We ran HSE06 ΔSCF on r2SCAN geometries on an O atom (neighbours Ga at 1.83 Å (which has 4 O), Zn at 2.05 Å (5 O), Zn at 2.20 Å (5 O), In at 2.27 Å (6 O); 3.55 Å from the defect) at an O vacancy (charge +2; the missing O was bonded to 1 In, 2 Ga and 1 Zn; nearest metals In at 2.4 Å, Ga at 2.5 Å, Zn at 2.5 Å, Ga at 2.7 Å and Ga at 3.3 Å) in amorphous InGaZnO4 of low density (5.53 g/cm³) (remark: not checked against measurements; a learned potential made the glass; without the cell's charged background, about 0.2 eV higher per unit of positive charge) and found that its core-level O 1s binding-energy shift (relative to its element's mean in the defect-free film) is 0.08 eV.